DFT results

ZrTe2 (P63mc), +3.6% uniaxial strain along [11-20]
functional: rev-vdW-DF2
density of states N(E) averaged over approximately EF ± 0.2 eV: 0.333 states/eV per atom
E(ε) − E(0): 6.988 meV atom⁻¹
longitudinal stress in uniaxial tension (+) or compression (−): 2.088 GPa

PbSrCu2Lu2S6 (Amm2), uniaxial [100] strain of -1.5%
functional: HISS
calculated band gap: 2.98 eV

SnHgAg2Se2Te2 (C2)
functional: PET-OMat-S (machine-learned potential)
K0: 37 GPa

C18H19Br2FeN6O3S2 (Cc)
functional: optPBE-vdW
remark: doubtful
V/N: 11.5 Å³ per atom